DFT results

Formula	Space group	System	Method	Remark	E_f [eV atom⁻¹]	lab value
monoclinic ScTaO4	C2/m, no. 12	-	SevenNet-0 (machine-learned potential)	-	-3.23	-
WVSe3S	-	sheet	r²SCAN	-	-0.73	-
tetragonal Ag2NiSn	P4/nmm, no. 129	-	SevenNet-l3i5 (machine-learned potential)	doubtful: it relaxed to a cell whose proportions differ from the given one's by over 8%	-0.07	-
wurtzite SiC	-	-	MACE-MPA-0 (machine-learned potential)	-	-0.27	SiC (phase not stated): formation enthalpy = -67 kJ/mol (298 K)
Hf4Zr2CN5	Cm	-	GGA-PBEsol	-	-1.84	-
Mg2SnSiN4	P21	-	r²SCAN	-	-0.90	-
tetragonal RhAuPb4	I422, no. 97	-	PET-OMat-S (machine-learned potential)	-	-0.05	-
BaSeS	Cc	-	PBE+D3	doubtful: it includes the strain energy of another functional's geometry	-1.47	-
rhombohedral PtCoO2	R-3m, no. 166	-	GGA-PBEsol	-	-0.94	-
spinel CdAl2S4	Fd-3m	-	GGA-PBE	-	-0.97	-
Ga3AlInAsSb4	Cm	-	PET-OMat-S (machine-learned potential)	-	-0.17	-
Ti2S3Te	P3m1	-	PBE+D3(BJ)	-	-1.12	-
orthorhombic FeCoNi	Imm2, no. 44	-	PET-OMat-S (machine-learned potential)	-	0.00	-
orthorhombic HfTi2Nb2C2N3	Imm2, no. 44	-	GGA-PBE	doubtful: it includes the strain energy of another functional's geometry	-1.18	-
trigonal ordered CuIn0.5Al0.5O2	P-3m1, no. 164	-	GGA-PBEsol	-	-1.55	-
orthorhombic Ga2AlAsSb2	Imm2, no. 44	-	GGA-PBEsol	-	-0.18	-
orthorhombic PtPdGe2	Pmc21, no. 26	-	optB88-vdW	doubtful: it includes the strain energy of another functional's geometry	-0.41	-
cubic Sc4CN3	Pm-3m, no. 221	-	GGA-PBE	doubtful: it includes the strain energy of another functional's geometry	-1.47	-
orthorhombic TiTaCo2Si2	Pmn21, no. 31	-	GGA-PBEsol	-	-0.82	-
monoclinic ordered Si0.75Ge0.25O2	C2, no. 5	-	revPBE+D3(BJ)	doubtful: it includes the strain energy of another functional's geometry	-2.41	-
hexagonal Mo3TlSe3	P63/m, no. 176	-	MACE-MPA-0 (machine-learned potential)	-	-0.50	-
Pt6TaGeSi	P-6	-	GGA-PBEsol	-	-0.45	-
rhombohedral ordered HfNCl0.5Br0.5	R3m, no. 160	sheet, 1 layer thick	PET-OMat-S+D3(BJ) (machine-learned potential)	-	-1.99	-
tetragonal NbAsO5	P4/nmm, no. 129	-	r²SCAN	doubtful: it includes the strain energy of another functional's geometry	-2.04	-
orthorhombic ordered PbZr0.5Ti0.5O3	Pmm2, no. 25	-	MACE-MPA-0 (machine-learned potential)	-	-2.52	-
trigonal Ti3Nb3Al2C4	P-3m1, no. 164	-	GGA-PBEsol	-	-0.77	-
monoclinic CoNi3Si4	P21/m, no. 11	-	vdW-DF-cx	doubtful: it includes the strain energy of another functional's geometry	-0.56	-
SrCaTiSnO6	Pmmm	-	GGA-PBE	-	-2.62	-
monoclinic Y4Hf2TiSnO14	C2/m, no. 12	-	MACE-MPA-0 (machine-learned potential)	-	-3.41	-
Sn9Pb3O16	C222	-	MACE-MPA-0 (machine-learned potential)	-	-1.36	-
trigonal ordered Cd0.25Hg0.375Zn0.375S	P3m1, no. 156	-	MACE-MPA-0 (machine-learned potential)	-	-0.49	-
tetragonal CdSc2Se4	P-42m, no. 111	-	DFT-LDA	-	-1.17	-